Calculated properties

trigonal strontium copper selenide SrCu2Se2 (space group P-3m1), (11-20) facet, slab thickness = 8.2 Å by HISS => calculated min. direct gap 2.277 eV